Calculated properties

compound, space group, case, functional, remark, result
zinc-blende gallium monoarsenide, "F4̄3m, no. 216", "complex of a Mg substitutional on Ga and a missing As atom (Mg_Ga–v_As), charge 0, atom: Ga with 3 As at 2.53 to 2.54 Å and 1 Mg at 3.15 Å, 2.0 Å from the defect", r²SCAN, -, ground-state q_Bader(Ga) 0.12 e; Δq_Bader(Ga) relative to the pristine bulk -0.55 e
OH-terminated amorphous SiO₂ (4.1 OH/nm²), -, "reaction O-H* + O-Fe(C5H5)* → (O)2Fe* + CpH (later ligand exchange; following O-H* + FeCp2 → O-Fe(C5H5)* + CpH; the grafted Fe is bonded to one O and one OH of the surface), 1.45 nm² surface cell", rev-vdW-DF2//r2SCAN+rVV10, r2SCAN+rVV10 missed its lab check on barriers; a spin crossing wasn't calculated; a structure isn't fully relaxed; may be largely strain; one patch of a glass that a learned potential made; the path was followed in a higher electronic state, activation energy 1.15 eV; reverse barrier height with respect to the products in their adsorbed state 0.95 eV; overall energy barrier including desorption (largest rise from any state to a later one) 1.63 eV
Si-rich a-SiN:H with 13 at.% H (Si₅₂N₅₆H₁₆ model), -, "reaction Si-H + NH3 → Si-NH2 + H2 of one molecule with one Si-H bond, at one 1.48 Å bond picked as typical, with the attacked Si bonded to H at 1.48, N at 1.75, N at 1.77 and Si at 2.41 Å, and the leaving H to 1 Si, at the transition state", r2SCAN+rVV10, the glass is a bond-switching model, wavenumber of the imaginary mode with the remaining glass immobilised 1313 cm^-1; Si–H distance (attacked atom to leaving atom) 1.84 Å; interatomic distance from the attacked Si center to the N of the reacting molecule 1.84 Å; distance between the N of the molecule and the transferred H 1.25 Å; separation between the leaving and transferred hydrogen atoms 1.08 Å
Co monomer on Al(111) with a quarter of the first-layer atoms replaced by Ge, -, -, r2SCAN+rVV10 in VASP, "not checked against measurements; the adatom is metastable, as it's lower once it enters or rearranges the surface; functionals disagree on its spin; the added element's arrangement is assumed", hopping barrier along the easiest diffusion direction 0.316 eV
reaction H2O2* → 2 OH* on Ir(111) precovered with 2.5 Me-amd per nm², -, "1.61 nm² cell, Me-amd: N,N'-dimethylacetamidinate", optB88-vdW//rev-vdW-DF2, not checked against measurements, reaction energy at infinite separation of the adsorbed species -2.25 eV
gaseous BiBr, -, name: bismuth monobromide, G0W0@ωB97X-D3(BJ)//ωB97X-D3(BJ), not checked against measurements, "binding energy of occupied level 7 counted down from the HOMO, degenerate levels counted once 23.7 eV"
amorphous Ga₂O₃, -, "Ga atom (bonded to 5 O; 3.67 Å from the defect) at an O vacancy (charge +2; the missing O was bonded to 3 Ga; nearest metals Ga at 1.9 Å, Ga at 2.2 Å, Ga at 2.9 Å, Ga at 3.0 Å and Ga at 3.2 Å)", r²SCAN, such values missed their lab check; a learned potential made the glass; includes a lasting rearrangement of the glass, ⁷¹Ga quadrupole coupling C_Q (eQV_zz/h) -10.7 MHz; electric-field-gradient (EFG) asymmetry η 0.56
the reaction Al(CH3)3* + WOF4* → Al(CH3)3F* + WOF3* on W(110), -, -, harmonic transition-state theory on optB88-vdW//rev-vdW-DF2, the same calculation in rev-vdW-DF2 missed its lab check on barriers; a pose with a barely broken bond is lower; further bonds break past the saddle, base-10 logarithm of the per-site reverse rate constant in s⁻¹ at 300 °C and unit coverages 5.2
"In-Ga-Zn oxide (amorphous, 10:1:1 metal atomic ratio)", -, "O atom (bonded to 3 In; to 4 In without the defect; 2.48 Å from the defect) at interstitial H (charge -1; as H on metal; nearest metals In at 1.9 Å, In at 2.1 Å, Ga at 2.3 Å, Ga at 2.6 Å and In at 2.8 Å)", r²SCAN, such values missed their lab check; a learned potential made the glass; usually not the lowest form at this charge, ¹⁷O quadrupole coupling constant (C_Q) 4.61 MHz; electric-field-gradient (EFG) asymmetry η 0.23
H-decorated N vacancy close to the interface of Si₃N₄ on Si(001), -, 2.1 angstroms inside the Si₃N₄ (amorphous) from interface 1, r²SCAN, one site in one model; a metastable level in HSE06; the passivant doesn't stay bonded at the defect; the defect moves or rebonds away from this site; the same calculation in HSE06 missed its lab check, "E(+2/+1) − E_V, with E_V of Si 0.61 eV"
GaF3(01-12) with one added GaF3 unit, -, "reaction GaI2* + F* + HI(g) → GaI3* + HF(g) at the added Ga atom (originally bonded to 6 F), 2.01 nm² cell", r2SCAN+rVV10, not checked against measurements; a state may be metastable, energy of reaction for ligand uptake 0.04 eV
lone Sb ad-atom on Mo(100), -, -, PBEsol, -, "d_TS(ad–Mo), shortest, lowest-barrier hop 2.66 Å; h_TS of the easiest hop (zero at the clean surface's outermost atom) 2.09 Å; q_Bader at the saddle point of the easiest hop -0.38 e; abs(μ_spin) on the adatom (Hirshfeld, easiest-hop saddle) 0.00 μ_B"